Computed values

Al2SnI6 [R3, No. 146], on the lattice of Ga2SnI6
functional: B3PW91
computed smallest direct gap: 3.308 eV